Computed values

| formula | space group | case | theory | remark | result |
|---|---|---|---|---|---|
| a free-standing (010) film of 6 cation layers cut from monoclinic (P21/c) ZrO2 | - | at +1.5% biaxial strain, bare | HSE06 on r2SCAN+rVV10 geometries | not checked against measurements; the k-mesh can miss a band edge | mean electron affinity χ of the two faces, referenced to the bulk conduction band minimum 3.49 eV |
| Si | Fd-3m | Pd in an interstitial site at the intrinsic (111) stacking fault, q = 0 | r2SCAN (VASP) | not checked against measurements | segregation energy for the most stable site in the planar fault, with negative values meaning binding -0.140 eV |
| zinc-blende GeSi | - | interstitial H atom, an ordered alloy, charge 0, spin 1/2, about C3v symmetry, nucleus: Si with 4 Ge at 2.40 to 2.41 Å and 1 H at 2.54 Å, 5.92 Å from the atom with the most spin, mean of 3 alike | DFT-HSE06 | this charge is never the stable one; probably depends on the cell's size; sensitive to the k-mesh | atomic spin population (Voronoi partitioning) 0.015 electrons; PAW-sphere p spin population of the atom 0.007 electrons |
| InGaZnO4 (amorphous, quench rate = 270 K/ps) | - | Ga atom (bonded to 4 O; 2.37 Å from the defect) at interstitial H (charge -1; as a hydroxyl; nearest metals Ga at 2.4 Å, In at 2.5 Å, Zn at 2.6 Å, In at 2.7 Å and Zn at 2.7 Å) | LAK on r2SCAN geometries | such values missed their lab check; a learned potential made the glass; it may ionize in a larger cell; metals trap two of the electrons, and in HSE06 such forms are almost never as stable as charge +1; includes a lasting rearrangement of the glass | ⁷¹Ga quadrupole coupling constant (C_Q) -22.6 MHz |
| *AlHI → *AlH + *I on the Al/Ni-terminated NiAl(110) facet | - | - | r2SCAN+rVV10//rev-vdW-DF2 | the same calculation in rev-vdW-DF2 missed its lab check | activation barrier relative to the adsorbed reactant 0.31 eV |
| fluorine substituting for oxygen in amorphous indium gallium zinc oxide (In:Ga:Zn = 4:2:3) | - | at an O site with original In–O bond lengths of 2.05, 2.10 and 2.11 Å | DD-PBE0 | a learned potential made the glass; not checked against measurements; one site in one model | Ec − ε(1+/1-) -0.33 eV |
| solid Zr(C9H19O4Si2)2(OSiMe3)2 (C9H19O4Si2 has SMILES C[Si](C)(C)OC(=O)C=C([O-])O[Si](C)(C)C) | - | C2/c molecular crystal with 2 formula units in the primitive unit cell | rev-vdW-DF2 | this method missed its lab check on differences between like compounds; melting and decomposition are ignored; this method overstates metal-organics' vapor pressures, on average over tenfold; the volume may be wrong, to judge by measurements; this functional's sublimation energies depend on the pseudopotentials | common logarithm of the equilibrium vapor pressure in Pa at 25 °C -5.1; common logarithm of the equilibrium vapor pressure in Pa at 75 °C -1.1; common logarithm of the equilibrium vapor pressure in Pa at 125 °C 1.9; common logarithm of the equilibrium vapor pressure in Pa at 175 °C 4.2; T_subl at p_sat = 1 Torr 402 K |
| diffusion of the Si vacancy along the coincidence interface of Si-terminated CoSi2(111) with N-terminated WC-type TaN(0001) | - | 7:12 heterointerface supercell, azimuthal angle 10.9°, misfit strain of -2.2% and -2.2% accommodated in TaN | RPBE | the same calculation in r2SCAN missed its lab check; an idealized interface; a lower structure may exist; the clean interface may be only metastable | activation energy for migration along [-101] 2.08 eV; activation energy for migration along [1-21] 2.08 eV; minimum migration barrier over directions, relative to the bulk value 0.44 eV; migration barrier in the easiest direction minus the bulk's, plus the segregation energy -0.82 eV |